Calculated properties

the gas-phase dissociative ionization e⁻ + AlMe(CF3) → Al(CF3)⁺ + CH3 + 2 e⁻ was studied in ωB97M-V//ωB97X-D3(BJ) (remark: not checked against measurements), where its thermodynamic threshold (T = 0 K) equals 10.33 eV.